crystal & space group & theory & remark & result \\
\hline
tetragonal YAg$_{4}$Zn$_{2}$ & I4/mmm, #139 & PET-OMat-S (machine-learned potential) & - & G$_{Hill}$ 17.17 GPa; Hill-averaged Young's modulus 48.25 GPa; single-crystal elastic constant C11 106.2 GPa; single-crystal elastic constant C12 89.74 GPa; single-crystal elastic constant C13 53.07 GPa; single-crystal elastic constant C33 154.7 GPa \\
monoclinic SnHfSi$_{2}$O$_{8}$ & C2/m, #12 & PET-OMAD-S (machine-learned potential) & - & G$_{Hill}$ 130.2 GPa; Hill-averaged Young's modulus 331.5 GPa; ν$_{H}$ 0.273; longitudinal wave speed c$_{L}$ in a polycrystal 7.921 km/s; aggregate shear-wave velocity V$_{S}$ 4.425 km/s; θ$_{D}$ from elastic constants 680.4 K \\
Pb2Ge3Si3 & Amm2 & SevenNet-0 (machine-learned potential) & doubtful: it relaxed to a cell whose proportions differ from the given one's by over 8% & G$_{Hill}$ 11.85 GPa; Hill-averaged Young's modulus 33.04 GPa; maximum phonon frequency at Γ (simulation cell) 341.0 cm-1; ν$_{H}$ 0.394; longitudinal wave speed c$_{L}$ in a polycrystal 3.513 km/s; aggregate shear-wave velocity V$_{S}$ 1.470 km/s \\
orthorhombic Li$_{2}$H$_{4}$O$_{2}$BrI & Pmm2, #25 & LDA & - & G$_{Hill}$ 13.81 GPa; Hill-averaged Young's modulus 35.78 GPa; ν$_{H}$ 0.295; longitudinal wave speed c$_{L}$ in a polycrystal 3.784 km/s; aggregate shear-wave velocity V$_{S}$ 2.040 km/s \\
CoPtAl2 & P21 & PET-OMat-S (machine-learned potential) & - & G$_{Hill}$ 71.42 GPa; Hill-averaged Young's modulus 187.3 GPa; maximum phonon frequency at Γ (simulation cell) 380.0 cm-1; mixing energy relative to PtAl and CoAl in the P213 structure 5.212 meV per atom; ν$_{H}$ 0.311; longitudinal wave speed c$_{L}$ in a polycrystal 5.258 km/s \\
orthorhombic Zn$_{2}$CdHgS$_{3}$Se & Amm2, #38 & MACE-MPA-0 (machine-learned potential) & - & G$_{Hill}$ 21.23 GPa; Hill-averaged Young's modulus 56.48 GPa; maximum phonon frequency at Γ (simulation cell) 282.4 cm-1; mixing energy relative to Cd$_{3}$HgS$_{3}$Se and Zn$_{3}$HgS$_{3}$Se in the Amm2 structure 9.962 meV per atom; ν$_{H}$ 0.330; longitudinal wave speed c$_{L}$ in a polycrystal 3.965 km/s \\
orthorhombic GaIn$_{2}$P$_{3}$ & Imm2, #44 & PBEsol & - & G$_{Hill}$ 37.63 GPa; Hill-averaged Young's modulus 96.07 GPa; ν$_{H}$ 0.277; empirically estimated Vickers hardness 5.683 GPa; longitudinal wave speed c$_{L}$ in a polycrystal 5.136 km/s \\
orthorhombic Sr$_{2}$SiO$_{4}$ & Fddd, #70 & PBEsol & - & G$_{Hill}$ 30.78 GPa; Hill-averaged Young's modulus 82.99 GPa; ν$_{H}$ 0.348; longitudinal wave speed c$_{L}$ in a polycrystal 5.570 km/s; aggregate shear-wave velocity V$_{S}$ 2.690 km/s \\